Computed values

DD-RSH-CAM predicts that La-site As in rhombohedral perovskite lanthanum aluminate has a distance between As and its nearest neighbor O in the +2 charge state of 1.76 angstrom, a magnitude of the As displacement from its lattice site for defect charge +2 of 1.20 angstrom, a distance between As and its nearest neighbor O in the 0 charge state of 1.83 angstrom, a magnitude of the As displacement from its lattice site for defect charge 0 of 0.77 angstrom, a distance between As and its nearest neighbor O in the -1 charge state of 1.87 angstrom and a magnitude of the As displacement from its lattice site for defect charge -1 of 0.45 angstrom.